We ran r2SCAN on Pa8TiS17 [C2/m, #12] and found that its total magnetic moment per atom is 0.38 μB per atom.